With a dielectric-dependent hybrid with spin–orbit coupling, we obtain for BaSn0.75Ti0.25O3/LaLuO3 on Ba0.5Sr0.5ZrO3(001) a hole barrier from the first layer into the second of -0.482 eV, a theoretical first layer's gap of 4.05 eV and a theoretical second layer's gap of 6.60 eV.
With a dielectric-dependent hybrid with spin–orbit coupling, we obtain for PbSn0.5Ti0.5O3/K0.5Na0.5SbO3 on K0.5Na0.5SbO3(001) a hole barrier from the first layer into the second of 1.54 eV, a theoretical first layer's gap of 3.05 eV and a theoretical second layer's gap of 2.58 eV.
With HSE06 with spin–orbit coupling, we obtain for the Ga0.25Al0.75N/GaN heterojunction, strained to GaN (0001) (remark: this method failed a lab check: barrier for holes) a hole barrier from the first layer into the second of -0.415 eV.
With HSE06 with spin–orbit coupling, we obtain for the AlN/In0.0625Al0.8125Ga0.125N heterojunction, strained to AlN (0001) (remark: this method failed a lab check: barrier for holes) a hole barrier from the first layer into the second of -0.238 eV.
Calculations on the MgS/Ga0.875In0.125As heterojunction, strained to Ge (110) with HSE06 with spin–orbit coupling yield a hole barrier from the first layer into the second of -2.74 eV, a theoretical first layer's gap of 4.53 eV and a theoretical second layer's gap of 1.11 eV.
Calculations on the Zn0.625Mg0.375S0.9375Te0.0625/Ga0.3125Al0.6875As heterojunction, strained to GaAs (110) with HSE06 with spin–orbit coupling yield a hole barrier from the first layer into the second of -1.15 eV, a theoretical first layer's gap of 2.84 eV and a theoretical second layer's gap of 1.95 eV.
Calculations on the Ga0.8125Al0.1875N/GaN heterojunction, strained to Ga0.8125Al0.1875N (0001) with HSE06 with spin–orbit coupling (remark: this method failed a lab check: barrier for holes) yield a hole barrier from the first layer into the second of -0.150 eV.
Calculations on the SrZrO3/BaTiO3 heterojunction, strained to SrZrO3 (001) with a dielectric-dependent hybrid with spin–orbit coupling yield a hole barrier from the first layer into the second of -0.964 eV, a theoretical first layer's gap of 5.93 eV and a theoretical second layer's gap of 3.01 eV.
Calculations on the β-Ga2O3/β-In0.25Al0.75GaO3 heterojunction, strained to β-In0.25Ga1.75O3 (010) with a dielectric-dependent hybrid with spin–orbit coupling (remark: this method failed a lab check: barrier for holes) yield a hole barrier from the first layer into the second of 0.0171 eV.
With HSE06 with spin–orbit coupling, we obtain for Ge/In0.75Al0.25P on GaAs(110) a hole barrier from the first layer into the second of 0.991 eV, a theoretical first layer's gap of 0.711 eV and a theoretical second layer's gap of 1.93 eV.
Calculations on Al0.3125Ga0.6875N/GaN on GaN(0001) with HSE06 with spin–orbit coupling (remark: this method failed a lab check: barrier for holes) yield a hole barrier from the first layer into the second of -0.239 eV.
Calculations on the KTaO3/SrTi0.25Sn0.75O3 heterojunction, strained to KTaO3 (001) with a dielectric-dependent hybrid with spin–orbit coupling yield a hole barrier from the first layer into the second of 0.161 eV, a theoretical first layer's gap of 3.77 eV and a theoretical second layer's gap of 5.24 eV.
With HSE06 with spin–orbit coupling, we obtain for the Zn0.625Cd0.375S0.5625Se0.4375/AlP0.0625As0.9375 heterojunction, strained to GaAs (110) a hole barrier from the first layer into the second of -0.735 eV, a theoretical first layer's gap of 2.27 eV and a theoretical second layer's gap of 1.99 eV.
Calculations on the β-Ga0.75Al1.25O3/β-Ga2O3 heterojunction, strained to β-Al0.75Ga1.25O3 (001) with a dielectric-dependent hybrid with spin–orbit coupling (remark: this method failed a lab check: barrier for holes) yield a hole barrier from the first layer into the second of -0.194 eV.
With HSE06 with spin–orbit coupling, we obtain for the GaSb/In0.3125Ga0.6875As0.3125Sb0.6875 heterojunction, strained to GaSb (001) a hole barrier from the first layer into the second of 0.0988 eV and a theoretical first layer's gap of 0.589 eV.
With a dielectric-dependent hybrid with spin–orbit coupling, we obtain for the PbZrO3/PbHfO3 heterojunction, strained to NdScO3 (001) a hole barrier from the first layer into the second of 0.112 eV, a theoretical first layer's gap of 3.32 eV and a theoretical second layer's gap of 3.10 eV.
Calculations on the BiSc0.25Ga0.75O3/Y0.5La0.5ScO3 heterojunction, strained to KNbO3 (001) with a dielectric-dependent hybrid with spin–orbit coupling yield a hole barrier from the first layer into the second of 1.07 eV, a theoretical first layer's gap of 3.12 eV and a theoretical second layer's gap of 6.31 eV.
With a dielectric-dependent hybrid with spin–orbit coupling, we obtain for KTaO3/KNbO3 on SrTiO3(001) a hole barrier from the first layer into the second of -0.199 eV, a theoretical first layer's gap of 3.85 eV and a theoretical second layer's gap of 2.98 eV.
With a dielectric-dependent hybrid with spin–orbit coupling, we obtain for β-Al0.25In0.25Ga1.5O3/β-Ga2O3 on β-Al0.25In0.25Ga1.5O3(−201) (remark: this method failed a lab check: barrier for holes) a hole barrier from the first layer into the second of 0.0761 eV.
Calculations on the Ge/Al0.375In0.625P heterojunction, strained to GaAs (110) with HSE06 with spin–orbit coupling yield a hole barrier from the first layer into the second of 1.16 eV, a theoretical first layer's gap of 0.711 eV and a theoretical second layer's gap of 2.08 eV.
Calculations on the Zn0.875Cd0.125O/Zn0.875Mg0.125O heterojunction, strained to ZnO (0001) with HSE06 with spin–orbit coupling (remark: this method failed a lab check: barrier for holes) yield a hole barrier from the first layer into the second of 0.144 eV.
With HSE06 with spin–orbit coupling, we obtain for the ZnO/Mg0.375Cd0.0625Zn0.5625O heterojunction, strained to ZnO (10−10) (remark: this method failed a lab check: barrier for holes) a hole barrier from the first layer into the second of 0.310 eV.
With a dielectric-dependent hybrid with spin–orbit coupling, we obtain for the Y0.5La0.5ScO3/KTaO3 heterojunction, strained to KTaO3 (001) a hole barrier from the first layer into the second of 0.0389 eV, a theoretical first layer's gap of 6.32 eV and a theoretical second layer's gap of 3.77 eV.
Calculations on the Ga0.8125Al0.1875N/In0.125Al0.8125Ga0.0625N heterojunction, strained to Ga0.8125Al0.1875N (0001) with HSE06 with spin–orbit coupling (remark: this method failed a lab check: barrier for holes) yield a hole barrier from the first layer into the second of 0.315 eV.